InP (indium phosphide) (space group F-43m, No. 216), ordered alloy formed by replacing 1 out of every 8 In atoms with Ga, neutral In7GaP8 supercell, space group F-43m, uniaxial tension along [111], all other stress components relaxed
functional: DFT (r2SCAN)
d(Ga–P) of the most stretched bond at tensile strain ε = 0%: 2.425 angstrom
d(Ga–P) of the most stretched bond at tensile strain ε = 1%: 2.441 angstrom
d(Ga–P) of the most stretched bond at tensile strain ε = 2.5%: 2.466 angstrom
d(Ga–P) of the most stretched bond at tensile strain ε = 5%: 2.519 angstrom
d(Ga–P) of the most stretched bond at tensile strain ε = 7.5%: 2.586 angstrom
d(Ga–P) of the most stretched bond at tensile strain ε = 10%: 2.670 angstrom